Computed values

compound & symmetry & system & theory & net magnetic moment μ [Bohr magnetons per atom] \\
\hline
VSn2 & P6422 & (0001) facet, t_film = 7.3 Å & GGA-PBEsol & 0.67 \\
europium (Eu) & P63/mmc & (10-11) facet, t_film = 11.6 Å & HSE & 7.75 \\
MnPd2Ga & - & (100) film, ~8 Å slab cut parallel to {110} of the tetragonal parent structure, with Al occupying the outermost Ga sites & r²SCAN & 1.16 \\
MnCoGe & P-62m & (10-10) facet, t_film = 21.0 Å & HSE & 1.59 \\
Hf2WTiO8 & Immm & - & GGA-PBEsol & 0.16 \\
FePt5 & P-62m & - & v2-sregTM & 0.86 \\
neptunium diantimonide (NpSb2) & Cmce & (110) facet, t_film = 4.3 Å & r²SCAN & 1.33 \\
Fe2Ir5Ni2 & - & (001) film, about 11 Å thick (on the ordered crystal's own axes), with Ru for the outermost Fe & HSE & 0.80 \\